Calculated properties

## unpassivated Si(111)-2×2 surface with silicon adatoms, reaction GeH3SiH3(g) → GeH2SiH3* + H* (dissociative adsorption; GeH2SiH3 goes to the Si adatom and H to the Si rest atom) at an adatom and the nearest rest atom (bare Si and bare Si), periodic surface cell, 1.54 nm²
r²SCAN+rVV10 results
remark: not checked against measurements
adsorption energy prior to reaction, negative for binding: -0.35 eV
reaction energy from separated reactants to product: -2.13 eV